Computed values

Within r2SCAN meta-GGA, NaAgZnSnS4 (I-4) is found to have a formation energy from the elements of -0.7 eV/atom.
Nb2IrPd (P4/mmm) was studied in RPA@r²SCAN, where its formation energy from the elements equals -0.5 eV/atom.